Calculated properties

Task: estimate the HSE06 + spin-orbit coupling result for the interface of In$_x$Ga$_{1-x}$P (x = 0.6875) with Al$_x$Ga$_{1-x}$As (x = 0.875) grown on GaAs$_{0.875}$Sb$_{0.125}$(001).
Answer: conduction band offset E$_c$(Al$_{0.875}$Ga$_{0.125}$As) − E$_c$(In$_{0.6875}$Ga$_{0.3125}$P) 0.246 eV, valence band offset E$_v$(In$_{0.6875}$Ga$_{0.3125}$P) − E$_v$(Al$_{0.875}$Ga$_{0.125}$As) 0.0227 eV, computed band gap of In$_{0.6875}$Ga$_{0.3125}$P 1.65 eV and computed band gap of Al$_{0.875}$Ga$_{0.125}$As 1.92 eV

Q: What does HSE06 + spin-orbit coupling give for the interface of Zn$_x$Cd$_{1-x}$Se (x = 0.125) with Zn$_{0.3125}$Cd$_{0.6875}$S$_{0.75}$Te$_{0.25}$ grown on Zn$_{0.25}$Cd$_{0.75}$Se(001)?
A: The conduction band offset E$_c$(Zn$_{0.3125}$Cd$_{0.6875}$S$_{0.75}$Te$_{0.25}$) − E$_c$(Zn$_{0.125}$Cd$_{0.875}$Se) is 0.260 eV, the valence band offset E$_v$(Zn$_{0.125}$Cd$_{0.875}$Se) − E$_v$(Zn$_{0.3125}$Cd$_{0.6875}$S$_{0.75}$Te$_{0.25}$) is -0.137 eV, the computed band gap of Zn$_{0.125}$Cd$_{0.875}$Se is 1.44 eV and the computed band gap of Zn$_{0.3125}$Cd$_{0.6875}$S$_{0.75}$Te$_{0.25}$ is 1.56 eV.